DFT results

Crystal & Space group & Method & Asymmetry parameter of the electric field gradient at Tl & V$_{zz}$(Hg) [×10²¹ V/m²] & Asymmetry parameter of the electric field gradient at Hg & Hg quadrupolar coupling constant C$_{Q}$ (absolute value) [MHz] & Hg NQR frequency ν$_{NQR}$ (highest line) [MHz] \\
\hline
Tl2HgSnS4 & I-42m & r2SCAN+rVV10 & 0.18 & -13.9 & 0.00 & 130 & 65.2 \\